At the DFT (PBEsol) level, titanium disilicide (Fm-3m) shows a density of states within about 0.2 eV of the Fermi level of 1.099 states/eV per atom, a mean Fermi velocity of 3.561 10⁵ m/s and an energy relative to the Fddd structure of 759.7 meV/atom.
According to DFT (r2SCAN), zincblende Sn0.5Ge0.5 ((001) in-plane biaxial strain of +3%, no out-of-plane cell relaxation) has a density of states within about 0.2 eV of the Fermi level of 0.032 states/eV per atom, an energy relative to the unstrained cell of 18.11 meV/atom and a mean in-plane stress, positive in tension of 3.253 GPa.